Computed values

Crystal; System; Method; Remark; ¹⁷O quadrupole coupling C_Q (eQV_zz/h) [MHz]; Quadrupolar asymmetry parameter ηQ
amorphous InGaZnO4 (cooled at 3 K/ps); "O atom (bonded to 3 In; 3.00 Å from the defect) at interstitial H (charge +1; as a hydroxyl; nearest metals Zn at 2.4 Å, Zn at 2.5 Å, In at 2.6 Å, Ga at 2.9 Å and In at 3.0 Å)"; r2SCAN; "such values missed their lab check; a learned potential made the glass; includes a lasting rearrangement of the glass; the sign means little, as η is near 1"; 3.31; 0.93